{"compound": "ScGaN2", "space_group": "Cm", "method": "HSE06 hybrid DFT", "smallest interatomic separation [Å]": 1.893}
{"compound": "baddeleyite O2Ti", "method": "DFT (PBEsol)", "smallest interatomic separation [Å]": 1.874}
{"compound": "monoclinic ORbTl", "space_group": "C2/m", "method": "HSE06 hybrid DFT", "smallest interatomic separation [Å]": 2.316}
{"compound": "monoclinic Mo2Nb3W", "space_group": "Cm", "method": "r2SCAN meta-GGA", "smallest interatomic separation [Å]": 2.735}
{"compound": "CoNi2", "space_group": "C2/c", "method": "r2SCAN meta-GGA", "smallest interatomic separation [Å]": 2.440}
{"compound": "Ti2Se", "space_group": "C2/m", "method": "r2SCAN meta-GGA", "smallest interatomic separation [Å]": 2.565}
{"compound": "monoclinic GePdY2", "space_group": "P21/m", "method": "r2SCAN meta-GGA", "smallest interatomic separation [Å]": 2.782}
{"compound": "Nb5V", "space_group": "C2/m", "method": "r2SCAN meta-GGA", "smallest interatomic separation [Å]": 2.778}